α-quartz SiO2 (space group P3221), S on O's site next to Zr on Si's site, charge +3, C1 symmetry, atom: the defect's S, with 1 O and 1 Si as neighbours by DFT (r2SCAN) → bond angle θ(O-S-Si) 119 °